DFT results

InAs(001) covered by Rh2Si | r²SCAN | interface energy 1.11 J/m^2
ZrGe2 on In2AsP(110) | r²SCAN | interface energy 0.574 J/m^2
InP(001) covered by Y | r²SCAN | interface energy -4.04 J/m^2
GaP(001) covered by Li | r²SCAN | interface energy -2.53 J/m^2
BeTe(110) covered by HfC | r²SCAN | interface energy 1.30 J/m^2
GaSb(110) covered by C49-TiSi2 | r²SCAN | interface energy 0.834 J/m^2
Ge(001) covered by V | r²SCAN | interface energy 0.311 J/m^2
Er3Si5 on BeTe(110) | r²SCAN | interface energy -0.0198 J/m^2
PtSi on BeTe(110) | r²SCAN | interface energy 1.09 J/m^2
Ge(001) covered by Ta | r²SCAN | interface energy 0.639 J/m^2
SiGe(110) covered by Ni3Si | r²SCAN | interface energy 0.958 J/m^2
InAs(001) covered by Na | r²SCAN | interface energy -0.736 J/m^2
Y on GaP(110) | r²SCAN | interface energy -3.47 J/m^2
CdSe(0001) covered by ZrC | r²SCAN | interface energy -0.570 J/m^2
Si(001) covered by YSi | r²SCAN | interface energy 0.922 J/m^2
Cd2SeTe(110) covered by Re | r²SCAN | interface energy 1.55 J/m^2